Computed values

half-Heusler HfPdSn in F-43m, gap: G0W0, wavelength: 365, period: 100, width: 30, height: 150 by r2SCAN with the gap of G0W0 from r2SCAN, with independent particles => index of refraction of the film at 365 nm 3.85, k_film(365 nm) 3.08
Al1 Ru1 Sc2 in P4/mmm, gap: HSE06, wavelength: 365, period: 100, width: 30, height: 150 by r2SCAN, with independent particles => index of refraction of the film at 365 nm 2.83, k_film(365 nm) 2.52
B1 Dy3 Pb1 in Pm-3m, gap: HSE06, wavelength: 365, period: 100, width: 30, height: 150 by PBEsol, with independent particles => index of refraction of the film at 365 nm 2.69, k_film(365 nm) 4.00
Pt2 Ta1 in Cmcm, gap: HSE06, wavelength: 365, period: 100, width: 30, height: 150 by r2SCAN, with independent particles => index of refraction of the film at 365 nm 4.71, k_film(365 nm) 3.24
Cu1 Li1 O2 in C2/m, gap: own, wavelength: 365, period: 100, width: 30, height: 150 by r2SCAN+U, with independent particles => index of refraction of the film at 365 nm 2.11, k_film(365 nm) 1.85
Ag1 Ir3 Rh2 Sb4 Se8 in P-3, gap: HSE06, wavelength: 365, period: 100, width: 30, height: 150 by r2SCAN+rVV10, with independent particles => index of refraction of the film at 365 nm 3.52, k_film(365 nm) 2.37
Mo5 Te12 Zn2 in Fmm2, gap: HSE06, wavelength: 365, period: 100, width: 30, height: 150 by r2SCAN+rVV10 with the gap of HSE06, with independent particles => index of refraction of the film at 365 nm 3.73, k_film(365 nm) 1.62
Fe1 Nb11 O12 in I4/mmm, gap: HSE06, wavelength: 365, period: 100, width: 30, height: 150 by r2SCAN+U, with independent particles => index of refraction of the film at 365 nm 1.93, k_film(365 nm) 2.17
B1 Ge2 Os3 Sc3 in P-62m, gap: HSE06, wavelength: 365, period: 100, width: 30, height: 120 by r2SCAN, with independent particles => index of refraction of the film at 365 nm 3.79, k_film(365 nm) 2.70
CdSb2Se2S2 in R-3m, gap: G0W0, wavelength: 365, period: 100, width: 30, height: 150 by r2SCAN+D4 with the gap of G0W0 from r2SCAN, with independent particles => index of refraction of the film at 365 nm 4.15, k_film(365 nm) 2.72
Bi1 Hf2 Ir1 Pt2 Sb1 Sc1 Sn1 in Imm2, gap: G0W0, wavelength: 365, period: 100, width: 30, height: 150 by r2SCAN with the gap of G0W0 from r2SCAN, with independent particles => index of refraction of the film at 365 nm 3.70, k_film(365 nm) 2.70
Al1 Cu1 La2 O6 in R-3, gap: HSE06, wavelength: 365, period: 100, width: 30, height: 150 by r2SCAN with the gap of HSE06, with independent particles => index of refraction of the film at 365 nm 2.55, k_film(365 nm) 1.26